- layer of CH3C adsorbed on the (001) face of beta-Mo2N terminated by both molybdenum and nitrogen, 1.08 nm² cell: rev-vdW-DF2 (remark: not checked against measurements) ΔEf per adsorbate at 0.9 nm^-2 vs. CH4(g) and H2(g), mean 0.92 eV, ΔEf per adsorbate at 1.9 nm^-2 vs. CH4(g) and H2(g), mean 1.04 eV, ΔEf per adsorbate at 2.8 nm^-2 vs. CH4(g) and H2(g), mean 1.11 eV, ΔEf per adsorbate at 4.6 nm^-2 vs. CH4(g) and H2(g), mean 1.25 eV, ΔEf per adsorbate at 5.6 nm^-2 vs. CH4(g) and H2(g), mean 1.33 eV, ΔEf per adsorbate at 6.5 nm^-2 vs. CH4(g) and H2(g), mean 1.55 eV
- gas-phase electron-impact dissociative ionization e + N2O → NO⁺ + N + 2e, parent molecule: nitrous oxide: B2GP-PLYP-D3(BJ)//ωB97X-D3(BJ) (remark: this method's mean absolute error is over its lab check's limit) thermodynamic threshold (T = 0 K) 14.28 eV
- gas-phase reaction Hf(CH3)2Cp2 + Si(OH)(NH2)3 → Hf(OSi(NH2)3)(CH3)Cp2 + CH4, second reactant: a molecular model of a silanol on nitride; surface modeled: silicon nitride: transition-state theory with Eckart tunneling on ωB97M-V//ωB97X-D3(BJ) (remark: not checked against measurements) log10 k_HPL at 100 °C (k in cm³/molecule/s) -19.1, log10 k_HPL at 200 °C (k in cm³/molecule/s) -18.9, log10 k_HPL at 300 °C (k in cm³/molecule/s) -18.7, log10 k_HPL at 400 °C (k in cm³/molecule/s) -18.5
- gas-phase ion-pair formation e⁻ + Hf(OiPr)3 → Hf(OiPr)2⁺ + OiPr⁻ + e⁻: r2SCAN-D4//ωB97X-D3(BJ) (remark: not checked against measurements) thermodynamic threshold (T = 0 K) 9.13 eV